{"compound": "CaLa₄Te₅ (calcium lanthanum telluride)", "space_group": "#87", "method": "r²SCAN+rVV10", "number of electrons in occupied 5d states per La atom": 2.2, "number of electrons in occupied 4f states per La atom": 0.2, "normalized first moment of the occupied La 4f projected density of states about EF [eV]": -2.09, "number of electrons in occupied 5s states per Te atom": 1.6, "normalized first moment of the occupied Te 5s projected density of states about EF [eV]": -12.26, "number of electrons in occupied 5p states per Te atom": 4.5}
{"compound": "CeNi₅B₂ (cerium nickel boride)", "space_group": "#71", "method": "DFT (r2SCAN)", "number of electrons in occupied 5d states per Ce atom": 2.7, "normalized first moment of the occupied Ce 5d projected density of states about EF [eV]": -3.20, "number of electrons in occupied 4f states per Ce atom": 1.0, "normalized first moment of the occupied Ce 4f projected density of states about EF [eV]": -1.20, "number of electrons in occupied 3d states per Ni atom": 8.8, "normalized first moment of the occupied Ni 3d projected density of states about EF [eV]": -2.37}
{"compound": "SrAgGa₂Si (strontium silver gallium silicide)", "space_group": "#44", "method": "DFT (r2SCAN)", "number of electrons in occupied 3p states per Si atom": 3.2, "normalized first moment of the occupied Si 3p projected density of states about EF [eV]": -3.19}
{"compound": "La3CoIn", "space_group": "Pm-3m", "method": "DFT (r2SCAN)", "number of electrons in occupied 5s states per In atom": 1.3, "normalized first moment of the occupied In 5s projected density of states about EF [eV]": -4.84, "number of electrons in occupied 5p states per In atom": 2.4, "normalized first moment of the occupied In 5p projected density of states about EF [eV]": -0.81}
{"compound": "CaCo₂PtSi₂ (calcium cobalt platinum silicide)", "space_group": "#74", "method": "DFT (r2SCAN)", "number of electrons in occupied 3d states per Co atom": 8.1, "normalized first moment of the occupied Co 3d projected density of states about EF [eV]": -1.77, "number of electrons in occupied 5d states per Pt atom": 9.1, "normalized first moment of the occupied Pt 5d projected density of states about EF [eV]": -4.22, "number of electrons in occupied 3p states per Si atom": 3.1, "normalized first moment of the occupied Si 3p projected density of states about EF [eV]": -4.40}
{"compound": "ordered CuTe₀.₅S₀.₅", "space_group": "#115", "method": "DFT (r2SCAN)", "number of electrons in occupied 3p states per S atom": 4.9, "normalized first moment of the occupied S 3p projected density of states about EF [eV]": -3.58}
{"compound": "Ba₆Au₂NS", "space_group": "#14", "method": "r²SCAN+rVV10", "number of electrons in occupied 5p states per Ba atom": 6.0, "normalized first moment of the occupied Ba 5p projected density of states about EF [eV]": -14.04, "number of electrons in occupied 5d states per Au atom": 9.8, "normalized first moment of the occupied Au 5d projected density of states about EF [eV]": -4.50, "number of electrons in occupied 2p states per N atom": 4.8, "normalized first moment of the occupied N 2p projected density of states about EF [eV]": -1.66}
{"compound": "EuZnSi (europium zinc silicide)", "space_group": "#194", "method": "DFT (r2SCAN)", "number of electrons in occupied 5d states per Eu atom": 1.8, "normalized first moment of the occupied Eu 5d projected density of states about EF [eV]": -2.83, "number of electrons in occupied 4f states per Eu atom": 6.8, "normalized first moment of the occupied Eu 4f projected density of states about EF [eV]": -0.31, "number of electrons in occupied 3d states per Zn atom": 9.9, "normalized first moment of the occupied Zn 3d projected density of states about EF [eV]": -7.50}
{"compound": "Pb₂In₃SbS₈", "space_group": "#160", "method": "r²SCAN+rVV10", "number of electrons in occupied 5s states per Sb atom": 1.8, "mean energy of the filled antimony 5s states measured from the valence band edge [eV]": -8.61, "number of electrons in occupied 5p states per Sb atom": 2.5, "number of electrons in occupied 3p states per S atom": 4.7, "mean energy of the filled sulfur 3p states measured from the valence band edge [eV]": -2.44}
{"compound": "Rh₅Ir₄ intermetallic", "space_group": "#139", "method": "DFT (r2SCAN)", "number of electrons in occupied 4d states per Rh atom": 8.1, "normalized first moment of the occupied Rh 4d projected density of states about EF [eV]": -3.25, "number of electrons in occupied 5d states per Ir atom": 7.8, "normalized first moment of the occupied Ir 5d projected density of states about EF [eV]": -3.88}
{"compound": "Y₆Al₂CO", "space_group": "#225", "method": "DFT (r2SCAN)", "number of electrons in occupied 2p states per O atom": 4.9, "normalized first moment of the occupied O 2p projected density of states about EF [eV]": -6.27}
{"compound": "ScPdAu intermetallic", "space_group": "#107", "method": "DFT (r2SCAN)", "number of electrons in occupied 3d states per Sc atom": 1.8, "normalized first moment of the occupied Sc 3d projected density of states about EF [eV]": -2.35, "number of electrons in occupied 4d states per Pd atom": 9.4, "normalized first moment of the occupied Pd 4d projected density of states about EF [eV]": -2.77, "number of electrons in occupied 5d states per Au atom": 9.6, "normalized first moment of the occupied Au 5d projected density of states about EF [eV]": -4.77}